* α-AlF3(01-12), 5c site, reaction Al* + 3 F* + 2 iPrOH(g) → Al vacancy + AlF(OiPr)2(g) + 2 HF(g) at a top Al atom (originally bonded to 5 F), surface unit cell of 1.92 nm²: rev-vdW-DF2//r²SCAN+rVV10 (remark: r2SCAN+rVV10 missed its lab check on which materials etch) energy of the overall reaction per atom removed 5.68 eV
* interstitial O near the interface of amorphous HfO2 on amorphous InGa3Zn2O8, 6.3 Å into the amorphous InGa3Zn2O8 from interface 1, bonded to 1 Ga + 1 O at charge +1, bonded to 1 Ga + 1 In + 2 Zn at charge -2: HISS (remark: one site in one model; a metastable level in HSE06; includes a wider rearrangement of the stack; the defect moves or rebonds away from this site; not converged with the cell's size; its depth differs with its charge; the same calculation in HSE06 missed its lab check) E(-1/-2) − EV, with EV of amorphous InGa3Zn2O8 1.89 eV